DFT results

Within PET-OMat-S+D3(BJ) (machine-learned potential), a neutral vacant In site (Va_In) in Sc2InAlN4 [P2/m] (32-atom host supercell, chemical potentials taken from the elemental phases) is found to have an E_form of 4.7 eV. Bi3SbSeTe5 [Cm] was studied in HSE06@PBE, where its calculated direct band gap equals 0.878 eV. Within DFT-PBE, a (110) film of Cu (about 8 Å thick, with Au for the outermost Cu) is found to have a work function of 4.5 eV. Within DFT (LDA), Pb4SSe2Te [Pmmm] is found to have a volume per atom of 28 Å³/atom. C at the P position (C_P) (next to 3 Mn and 6 Ni) in MnNiP [P-62m] (site fraction 1/9) was studied in DFT (LDA), where its DOS within ~0.4 eV of EF equals 0.778 states/eV per atom, its electron spin polarization in an energy window around EF equals -31.84 %, its total spin magnetic moment of the cell equals 18.73 μ_B and its highest spin magnetic moment among all atomic sites equals 2.303 μ_B. an ordered AlAs0.8Sb0.2(11-20) slab [R3m] (d_slab = 6.1 Å) was studied in DFT-PBEsol, where its average nearest-neighbor distance equals 2.470 Å, its film thickness (nucleus to nucleus) equals 4.984 Å and its minimum distance between any two atoms equals 2.430 Å. a MnP-type platinum silicide(001) slab (d_slab = 12.0 Å) was studied in DFT-PBEsol, where its DOS within ~0.2 eV of EF equals 0.303 states/eV per atom. Within DFT-PBEsol, an ordered TiSe0.5S0.5(100) slab [Imm2] (d_slab = 6.6 Å) is found to have an ionisation energy of 3.9 eV. Se substituting for P in NbAsP [C2/m] (1 in 12) was studied in DFT-r2SCAN, where its DOS within ~0.4 eV of EF equals 0.149 states/eV per atom. Within DFT (LDA), a sheet of Sb2Se3 [Pnma] (3 layers) is found to have an EA of 4.6 eV. When Sb2Se3 (Pnma) is measured, the electron affinity is 4.15 eV. PbSb2O6 (lead metaantimonate) [P-31m] was studied in DFT-PBEsol, where its calculated direct band gap equals 2.331 eV. MnCuInAl [P4mm] was studied in DFT-PBE, where its unit-cell parameter a equals 2.976 Å, its cell parameter along the c axis equals 6.896 Å, its mass per unit volume equals 7.077 g/cm3, its average nearest-neighbor distance equals 2.652 Å and its minimum distance between any two atoms equals 2.578 Å. Within PBE+D3(BJ), AlInPAs [I212121] is found to have a calculated electronic band gap of 1.3 eV. Within DFT (LDA), P at the Se position (P_Se) (site 1 of 4) in BiSbSe2Te [Cm] (site fraction 1/12) is found to have a ΔE_sub of 1.2 eV. Pb at the Ga position (Pb_Ga) in GaAl3P2As2 [Pm] (site fraction 1/4) was studied in DFT (LDA) (remark: doubtful: it includes the strain energy of another functional's geometry), where its ΔE_sub equals 1.7 eV. Within DFT-PBEsol, HfTa3Se3O5 [Pmm2] is found to have a mean interatomic distance between selenium and its 3 nearest neighbouring atoms of 2.581 Å. In2Ga4AsP5 [Cm] was studied in DFT-r2SCAN, where its mean interatomic distance between phosphorus and its 4 nearest neighbouring atoms equals 2.430 Å and its mean interatomic distance between arsenic and its 4 nearest neighbouring atoms equals 2.507 Å. The (001) facet of RuO2 (ruthenium dioxide) [P4_2/mnm] (d_slab = 4.6 Å) was studied in DFT-r2SCAN, where its work function equals 4.5 eV. Measurements on RuO2 (P42/mnm) find a work function of 5 eV (approximate, electrode). Within DFT-r2SCAN, an Y2Sc3AlN6(010) slab [C2/m] (d_slab = 4.9 Å) is found to have a surface energy per unit area of 2.8 J/m^2. Within DFT (LDA), WTi3O8 [Cmmm] (remark: doubtful) is found to have a DOS within ~0.4 eV of EF of 0.487 states/eV per atom. A sheet of MoSSe [P-3m1] (3 layers thick) was studied in PBE0@PBE (remark: doubtful), where its ionisation energy equals 5.9 eV. Within DFT-PBEsol, a KHg2(110) slab [Imma] (d_slab = 4.3 Å) is found to have a work function of 2.8 eV. a zinc-blende gallium arsenide(110) slab [F-43m] (d_slab = 6.0 Å) was studied in PET-OMat-S (machine-learned potential), where its surface energy per unit area equals 0.6 J/m^2. In experiments on it, the surface energy is 0.76 J/m² (single crystal, (110) face, double cantilever beam). A (001) film of Mg2Zn (film thickness ~14 Å) was studied in DFT-PBEsol, where its unit-cell parameter a equals 3.120 Å, its b lattice parameter equals 10.31 Å, its average nearest-neighbor distance equals 2.764 Å and its thickness between the outermost atoms equals 12.81 Å. a CoNiGeSi(100) slab [P2_1] (d_slab = 13.7 Å) was studied in DFT-PBE, where its work function equals 4.7 eV. Within DFT-PBEsol, Ga at the Co position (Ga_Co) in HfCoNiSi2 [I-4m2] (site fraction 1/5) is found to have a unit-cell parameter a of 3.695 Å, a cell parameter along the c axis of 9.753 Å, an average bond length at the dopant site (4 nearest neighbors) of 2.399 Å and a relative change in mean atomic volume of 1.778 %. Within DFT-PBEsol, a neutral Y-on-Ta antisite (Y_Ta) (site 2 of 2) in LaYTa2O8 [P2] (24-atom host supercell, chemical potentials taken from the elemental phases) (remark: doubtful) is found to have an E_form of 4.0 eV. Within rev-vdW-DF2, a sheet of GeSb2Se4 [R3m] (layer count 1) is found to have a formation energy from the elements of -0.2 eV/atom. A neutral vacant Zr site (Va_Zr) in ordered Hf0.5Zr0.5Se2 [P-3m1] (24-atom host supercell, chemical potentials taken from the elemental phases) was studied in PET-OMat-S+D3(BJ) (machine-learned potential), where its E_form equals 7.2 eV. Na2Li2SeS3 [P3m1] was studied in SCAN (remark: doubtful: it includes the strain energy of another functional's geometry), where its formation energy from the elements equals -1.0 eV/atom. Within DFT-PBEsol, InBNSb [P3m1] is found to have a DOS within ~0.4 eV of EF of 0.144 states/eV per atom. a L11 NiCu(10-10) slab [R-3m] (d_slab = 5.0 Å) was studied in vdW-DF-C09, where its work function equals 4.8 eV.